When the reaction Ru(tmm)(CO)3 → Ru(tmm)(CO)2* + CO* (Ru(tmm)(CO)3 = tricarbonyl(trimethylenemethane)ruthenium) at a full inhibitor layer of diethyl disulfide (bound by Et2S2 → 2 C2H5S*; 2.5 per nm²) on bare Ru(0001) surface (1.57 nm² slab cell, gas phase at 10 Pa) is calculated with transition-state theory on optB88-vdW//r2SCAN+rVV10 (remark: not checked against measurements; from a constrained structure, not a true saddle; the inhibitors move aside, over an unknown barrier; the top may be a constrained point on the way into the layer; with estimated vibrations), the Arrhenius parameter E_a for the rate constant from the adsorbed state at 250 °C is 0.94 eV, the base-10 logarithm of the unimolecular rate constant from the adsorbed state in s⁻¹ at 250 °C is 3.4, the log k_b (base 10, backward reaction, s⁻¹) at 250 °C is -1.5 and the log10 of the forward turnover frequency in s⁻¹ at 250 °C, neglecting the reverse reaction is -6.1.
We ran r2SCAN+rVV10 on tetrakis(dimethylamido)hafnium adsorbed on a full inhibitor layer of acetone (bound by acetone → C3H5O* + ½ H2; 4.7 per nm²) on bare W(110) surface (1.48 nm² of surface per supercell) and found that its minimum interatomic distance between Hf of the adsorbed molecule and H of the inhibitor layer is 3.26 Å, its elevation of the precursor's Hf above the highest non-hydrogen atom of the undisturbed layer is 2.7 Å and its net Bader charge of the adsorbed molecule is 0.01 e.
We ran transition-state theory on rev-vdW-DF2//r2SCAN+rVV10 on the reaction O-H* + Hf(NMe2)4 → O-Hf(NMe2)3* + HNMe2 (Hf(NMe2)4 = tetrakis(dimethylamido)hafnium) at a full inhibitor layer of 1,2,4-triazole (bound by triazole + OH* → C2H2N3* + H2O; 4.2 per nm²), less one molecule per cell, on a-HfO₂ with an OH site density of 6.7 sites/nm² (1.19 nm² slab cell, gas phase at 10 Pa) (remark: not checked against measurements; one patch of a glass that a learned potential made; the top may be a constrained point on the way into the layer; with estimated vibrations) and found that its Arrhenius parameter E_a for the rate constant from the adsorbed state at 250 °C is 0.72 eV and its base-10 logarithm of the unimolecular rate constant from the adsorbed state in s⁻¹ at 250 °C is 6.1.
When the reaction Ge-H* + SiCl4 → Ge-Cl* + SiHCl3 on Si₀.₅Ge₀.₅(100)(2×1) at 1 ML H coverage (one H on each dimer atom) (1.22 nm² slab cell, gas phase at 10 Pa) is calculated with transition-state theory on rev-vdW-DF2//r2SCAN+rVV10 (remark: this method missed its lab check on sticking probabilities; one random arrangement of the alloy), the Arrhenius parameter E_a for the rate constant from the adsorbed state at 250 °C is 1.36 eV, the base-10 logarithm of the unimolecular rate constant from the adsorbed state in s⁻¹ at 250 °C is -1.0, the log k_b (base 10, backward reaction, s⁻¹) at 250 °C is -1.3 and the log10 of the reactive sticking coefficient at 250 °C is -14.8.
We ran r2SCAN+rVV10 on tricarbonyl(trimethylenemethane)ruthenium adsorbed on a full inhibitor layer of dichlorodimethylsilane (bound by SiMe2Cl2 → SiC2H6Cl* + Cl*; 1.7 per nm²) on clean TiN(100) (1.78 nm² of surface per supercell) (remark: not checked against measurements; its electronic state is in doubt) and found that its molecular adsorption energy (negative if bound) is -1.07 eV.
When the reaction O-H* + WOCl4 → O-WOCl3* + HCl at a full inhibitor layer of (dimethylamino)trimethylsilane (bound by SiMe3(NMe2) + H* → SiC3H9* + C2H7N; 2.7 per nm²), less one molecule per cell, on a-Al₂O₃ with an OH site density of 7.2 sites/nm² (1.11 nm² slab cell, gas phase at 10 Pa) is calculated with transition-state theory on HSE06-D3(BJ)//r2SCAN+rVV10 (remark: not checked against measurements; one patch of a glass that a learned potential made; the slab has a lower form; with estimated vibrations), the Arrhenius parameter E_a for the rate constant from the adsorbed state at 400 °C is 0.57 eV, the base-10 logarithm of the unimolecular rate constant from the adsorbed state in s⁻¹ at 400 °C is 9.0, the log k_b (base 10, backward reaction, s⁻¹) at 400 °C is 6.5, the 400 °C desorption rate constant of the gaseous product, as log10(k/s⁻¹) is 13.0 and the log10 of the reactive sticking coefficient at 400 °C is 0.0.
We ran HSE06-D3(BJ)//r2SCAN+rVV10 on the reaction Co(CO)2* + H2 → CoH(CO)2* + H* (with that H on an atom that held the fragment) on methylated amorphous SiO2 (a model of SiOCH), with 2.8 Si-CH3 and 1.4 OH per nm², carrying the product of O-H* + CoCp(CO)2 → O-Co(CO)2* + CpH (1.45 nm² of surface per supercell) (remark: not checked against measurements; one patch of a glass that a learned potential made; the slab may have a lower form) and found that its activation barrier from the adsorbed state is 0.45 eV.
When the reaction [C6H6N]* + MoCl5 → Cl* + [C6H6N]MoCl4 at a full inhibitor layer of aniline (bound by aniline → C6H6N* + H*; 3.6 per nm²) on bare CoSi₂(111) slab with a Si-Co-Si top trilayer (1.10 nm² slab cell, gas phase at 10 Pa) is calculated with transition-state theory on r2SCAN+rVV10 (remark: not checked against measurements; an unconfirmed saddle; the adsorbed precursor is ionized, so this holds only at about one per cell; with estimated vibrations), the log10 of the net turnover frequency in s⁻¹ at 250 °C, neglecting competing reactions is -7.1, the log10 of the net turnover frequency in s⁻¹ at 400 °C, neglecting competing reactions is -6.0 and the log10 of the net turnover frequency in s⁻¹ at 550 °C, neglecting competing reactions is -5.2.
We ran optB88-vdW//r2SCAN+rVV10 on the reaction O-H* + Hf(NMe2)4 → O-Hf(NMe2)3* + HNMe2 (Hf(NMe2)4 = tetrakis(dimethylamido)hafnium) at a full inhibitor layer of pyridine (bound by pyridine → pyridine*; 1.9 per nm²), less one molecule per cell, on amorphous RuO₂ film on Ru(0001) bearing 3.8 OH/nm² (model of the native oxide on Ru) (1.57 nm² of surface per supercell) (remark: not checked against measurements; from a constrained structure, not a true saddle; its electronic state is in doubt; one patch of a glass that a learned potential made) and found that its ΔE‡ relative to the separated reactants is -2.92 eV and its ΔE_TS, inhibited minus uninhibited surface, each at its best site is 0.30 eV.
When the reaction Mn(iPr-amd)2 → C16H33MnN4* + H* (by C-H scission; Mn(iPr-amd)2 = bis(N,N'-diisopropylacetamidinato)manganese) on bare Cu(111) surface (1.48 nm² slab cell, gas phase at 10 Pa) is calculated with transition-state theory on r2SCAN+rVV10 (remark: this method missed its lab check on sticking probabilities; crowded by its periodic images; the adsorbed molecule has a nearly broken bond; with estimated vibrations), the Arrhenius parameter E_a for the rate constant from the adsorbed state at 250 °C is 1.01 eV, the log10(A / s⁻¹) for the reaction from the adsorbed state at 250 °C is 15.1 and the base-10 logarithm of the unimolecular rate constant from the adsorbed state in s⁻¹ at 250 °C is 5.4.
When the reaction Ru(PhEt)* + H2 → Ru(H2)* + PhEt (with the co-reactant's H-H bond parted) on amorphous Si3N4 with 4.3 NH2 and 4.3 NH per nm², carrying the product of Ru(PhEt)(Et-chd) → Ru(PhEt)* + Et-chd (1.16 nm² of surface per supercell) is calculated with ωB97M-V//r2SCAN+rVV10 (remark: not checked against measurements; a lower path may exist; from a constrained structure, not a true saddle; its edge-sharing tetrahedra may be unusually reactive; one patch of a glass that a learned potential made; the precursor's own reaction is doubtful; the reference surface relaxed to a lower form; the slab has a lower form; the surface rearranged as it relaxed), the ΔE‡ relative to the separated reactants is 1.04 eV.
When the reaction N-H* + Hf(NMe2)4 → N-Hf(NMe2)3* + HNMe2 (Hf(NMe2)4 = tetrakis(dimethylamido)hafnium) on θ-TaN(0001), with a full layer of NH in the places of the next N (0.89 nm² of surface per supercell) is calculated with RPBE//r2SCAN+rVV10 (remark: not checked against measurements; its electronic state is in doubt), the overall energy change of reaction from isolated reactants to isolated products is 1.03 eV and the reaction energy between isolated reactants and isolated products, surface annealed is 0.89 eV.